First-principles data

Q: What does HSE06 give for the (111) surface of Co (Fm-3m) (4.0 Å film)?
A: The calculated band gap is 0.0 eV.
In experiments on bulk Co (A1, Fm-3m), the band gap is 0 eV (metallic, no gap).

Q: What does HSE06 give for a (0 0 1) slab of Sc3Ag2Ga4 (C2/m) (21.8 Å thick film)?
A: The calculated band gap is 0.0 eV.

Task: estimate the CAM-B3LYP result for ordered CdS0.4Se0.6 (Cm).
Answer: calculated band gap 4.4 eV

Task: estimate the r2SCAN result for Sr2Ag6Sn (P-3m1).
Answer: calculated band gap 0.0 eV

Task: estimate the vdW-DF2 result for Hf3Sc3Ru4Ni2 (I4/mmm).
Answer: calculated band gap 0.0 eV

Q: What does vdW-DF2 give for a (0 1 0) slab of TaRh2 (Cmcm) (11.9 Å thick film)?
A: The calculated band gap is 0.0 eV.

Task: estimate the PBEsol+DMFT result for TiV3S8 (Immm).
Answer: calculated band gap 0.0 eV

Q: What does HSE06@PBE give for ordered Sn0.5Si0.5O2 (I41md)?
A: The calculated band gap is 4.3 eV.